DFT results

Ho5Os4Ge10 (No. 127) was studied in r²SCAN, where its number of electrons in occupied 4p states per Ge atom equals 2.8 and its mean energy of the filled germanium 4p states measured from the Fermi level equals -3.33 eV.
Mg3PdPt2In3 (No. 189) was studied in r²SCAN, where its number of electrons in occupied 5p states per In atom equals 2.5 and its mean energy of the filled indium 5p states measured from the Fermi level equals -3.27 eV.
Within r²SCAN, SrNiAs (I41md) is found to have a number of electrons in occupied 3d states per Ni atom of 9.0, a mean energy of the filled nickel 3d states measured from the Fermi level of -1.42 eV, a number of electrons in occupied 4s states per As atom of 1.7, a mean energy of the filled arsenic 4s states measured from the Fermi level of -10.91 eV, a number of electrons in occupied 4p states per As atom of 4.4 and a mean energy of the filled arsenic 4p states measured from the Fermi level of -2.95 eV.
Within r2SCAN+rVV10, TlBi3O4Cl2 (No. 38) is found to have a number of electrons in occupied 6p states per Bi atom of 1.4, a band center ε_6p − E_VBM of occupied Bi states of -3.87 eV, a number of electrons in occupied 2p states per O atom of 4.9, a band center ε_2p − E_VBM of occupied O states of -3.05 eV, a number of electrons in occupied 3p states per Cl atom of 5.6 and a band center ε_3p − E_VBM of occupied Cl states of -2.33 eV.
Within r²SCAN, Sc12Co6Sn (No. 204) is found to have a number of electrons in occupied 3d states per Sc atom of 1.9, a mean energy of the filled scandium 3d states measured from the Fermi level of -1.50 eV, a number of electrons in occupied 3d states per Co atom of 8.0, a mean energy of the filled cobalt 3d states measured from the Fermi level of -1.92 eV, a number of electrons in occupied 5s states per Sn atom of 1.4 and a mean energy of the filled tin 5s states measured from the Fermi level of -7.79 eV.
Sc11Pt4Al9 (Cmmm) was studied in r²SCAN, where its number of electrons in occupied 3d states per Sc atom equals 1.9, its mean energy of the filled scandium 3d states measured from the Fermi level equals -2.15 eV, its number of electrons in occupied 5d states per Pt atom equals 8.9, its mean energy of the filled platinum 5d states measured from the Fermi level equals -4.13 eV, its number of electrons in occupied 3p states per Al atom equals 2.5 and its mean energy of the filled aluminum 3p states measured from the Fermi level equals -2.59 eV.
NdOs4Sb12 (No. 204) was studied in r²SCAN, where its number of electrons in occupied 5p states per Sb atom equals 3.2 and its mean energy of the filled antimony 5p states measured from the Fermi level equals -2.87 eV.
Cs2SiO2(OH)2 (No. 2) was studied in r²SCAN, where its number of electrons in occupied 5p states per Cs atom equals 5.9, its band center ε_5p − E_VBM of occupied Cs states equals -7.00 eV, its number of electrons in occupied 1s states per H atom equals 0.3, its band center ε_1s − E_VBM of occupied H states equals -6.32 eV, its number of electrons in occupied 3p states per Si atom equals 1.0 and its band center ε_3p − E_VBM of occupied Si states equals -3.69 eV.